Simulation summary

SrPt2ZnGe in #119, (1 0 0) face, 8.7 Å thick layer by DFT-PBEsol -> vacuum work function 3.83 eV
ScZrZn3, (010)-oriented film, thickness t ≈ 13 Å (ordered-cell indices), Lu substitution at the outermost Sc sites by DFT (r2SCAN) -> vacuum work function 2.85 eV
Ti3Fe2Ga in P4/mmm, (110) surface, 4.1 Å film by rMS-RPBEl -> vacuum work function 4.05 eV
Sr4Au2N in #139, (1 0 0) face, 7.6 Å thick layer by DFT-PBEsol -> vacuum work function 2.59 eV
Sc4Rh2CoPd in R-3m, (10-10) surface, 5.2 Å film by hybrid DFT (HSE06) -> vacuum work function 3.41 eV
Y6GaAs2 in P-62m, (10-10) surface, 20.3 Å film by r²SCAN+SOC -> vacuum work function 2.96 eV
Au8Sn in I4/mmm, (100) surface, 8.8 Å film by PBEsol+D3(BJ)-ATM -> vacuum work function 5.08 eV
Mg4La2IrRh in #38, (0 1 0) face, 4.1 Å thick layer by DFT-PBEsol -> vacuum work function 3.04 eV
HfNbCSn in P-3m1, (11-20) surface, 4.9 Å film by SG4 -> vacuum work function 3.45 eV
MgSc2Au4In in #166, (11-20) face, 7.0 Å thick layer by DFT (r2SCAN) -> vacuum work function 4.03 eV
MoRuAl in I4mm, (110) surface, 6.2 Å film by HSE12s -> vacuum work function 4.50 eV
Sc5HfN6 in C2/m, (010) surface, 4.7 Å film by BEEF-vdW -> vacuum work function 3.10 eV
tantalum carbosulfide (Ta2CS2), Nb at the Ta position in a sheet, 1 out of 14 by DFT (LDA) -> vacuum work function 5.63 eV
Hf5TaC6, (010)-oriented film, roughly 15 Å in thickness, a {110} face of the cubic parent, outermost carbon substituted with silicon by HISS -> vacuum work function 4.95 eV
Sc2HfIr2 in #164, (11-20) face, 8.9 Å thick layer by hybrid DFT (HSE06) -> vacuum work function 3.73 eV
Ti6CrGa5 in #71, (0 0 1) face, 6.0 Å thick layer by DFT-PBEsol -> vacuum work function 4.30 eV
AgCu2, (11-20)-oriented film, parent-cubic {211} orientation, with a thickness of about 8 Å by HISS -> vacuum work function 4.27 eV
RhPd5 in P4/mmm, (101) surface, 10.6 Å film by DFT (r2SCAN) -> vacuum work function 4.81 eV
Ag2In3 in C2/m, (100) surface, 4.5 Å film by DFT (r2SCAN) -> vacuum work function 4.18 eV
Zr2FeSi2 in #12, (0 1 0) face, 3.9 Å thick layer by hybrid DFT (HSE06) (remark: doubtful: the cells may be in different spin or electronic states, so their differences needn't come from the stated change) -> vacuum work function 4.31 eV
YAu2Ga2 in I4/mmm, (100) surface, 7.9 Å film by optB86b-vdW -> vacuum work function 4.32 eV
Fe3Si4 in #12, (0 1 0) face, 7.2 Å thick layer by hybrid DFT (HSE06) -> vacuum work function 4.49 eV
BaAg4As2 in #136, (0 0 1) face, 6.4 Å thick layer by DFT-PBEsol -> vacuum work function 3.94 eV
Sc5PdGa4 in #123, (1 1 0) face, 9.4 Å thick layer by DFT-PBEsol -> vacuum work function 3.79 eV